DFT results

When the etch step (*O)2SiF(OH) + HF(g) + NH3(g) → (*O)2SiF2 + H2O(g) + NH3(g) (HF replacing OH, with NH3 as the proton's relay) on hydroxylated α-quartz SiO2(0001) (9.7 geminal silanols/nm²) (A_cell = 1.44 nm²) is calculated with RPBE//r²SCAN+rVV10 (remark: r2SCAN+rVV10 missed its lab check on barriers; a higher saddle may lie on the way; the saddle covers only a later part of the step; the saddle may be that of another motion), the TS energy relative to isolated reactants is -0.05 eV.